crystal & symmetry & case & theory & remark & E_vac − E_CBM [eV] & experiment \\
\hline
AlN & P42/mnm & (110) surface, 5.6 Å film & HSE12s & - & 3.75 & AlN (wurtzite, P63mc): electron affinity = 1.9 eV (298 K) \\
RaCd₂Sb₂ & P3̄m1, trigonal & (112̄0)-oriented surface, 12.0 Å thin film & DFT-r2SCAN & - & 3.06 & - \\
Cd3ZnSTe3 & R3m & (11-20) surface, 6.6 Å film & DFT-PBEsol & - & 3.83 & - \\
wurtzite magnesium sulfide & P6₃mc, hexagonal & (112̄0)-oriented surface, 14.1 Å thin film & HSEsol & - & 2.77 & - \\
CaTlTeI & R3m, rhombohedral & free-standing 2D crystal, thickness of 2 layers & HISS & doubtful & 5.37 & - \\
Ge₆SnSe₈ & - & free-standing 2D crystal & DFT-PBEsol & - & 4.76 & - \\
beta-rubidium silanide & - & (001)-oriented surface, 13.2 Å thin film & TASK & - & 1.06 & - \\
RhGaSe₃ & P2₁/m, monoclinic & free-standing 2D crystal, thickness of 2 layers & TASK & - & 4.50 & - \\
ScAgP₂Se₆ & P3̄1c, trigonal & free-standing 2D crystal, thickness of 3 layers & r²SCAN+D3(BJ) & - & 4.07 & - \\
Rb₃BAs₂ & C2/c, monoclinic & (110)-oriented surface, 13.0 Å thin film & DFT-PBEsol & - & 1.54 & - \\
MnCO3 & P2/c & (001) surface, 11.6 Å film & DFT-r2SCAN & not the ground state & 2.56 & - \\
CsVMo₂O₈ & P3̄m1, trigonal & (101̄0)-oriented surface, 4.9 Å thin film & DFT-HSE06 & - & 4.02 & - \\
LaHCl₂ & R3m, rhombohedral & free-standing 2D crystal, thickness of 3 layers & rev-vdW-DF2 & doubtful & 3.69 & - \\
Sr2CuP2O8 & C2/m & (001) surface, 12.6 Å film & HISS & not the ground state & 3.08 & - \\
Cu2CrSe4 & I-42m & sheet, 2 layers & r²SCAN+rVV10 & - & 4.88 & - \\
CuBi3O6 & P2/m & (110) surface, 6.3 Å film & r²SCAN+D4 & - & 4.35 & - \\